Simulation summary

LaCoInGaBi (P-1), P-1 order / HSE06 / near-Fermi-level density of states (DOS, window half-width ≈ 0.4 eV) 0.382 states/eV per atom
monoclinic Fe2Co5Ni5 (C2/m), -1% (010) biaxial strain / HSE06 / near-Fermi-level density of states (DOS, window half-width ≈ 0.4 eV) 0.283 states/eV per atom / spin polarization ratio near the Fermi energy -27.74 % / largest on-site spin moment 3.318 μ_B